Simulation summary

Ag2 Cl2 Cs1 I1 [#11] was studied in r2SCAN, where its electronic dielectric permittivity ε_el (r2SCAN meta-GGA) equals 3.52.
Within r2SCAN, silver copper sulfide (AgCuS) [#63] is found to have an electronic dielectric permittivity ε_el (r2SCAN meta-GGA) of 9.99.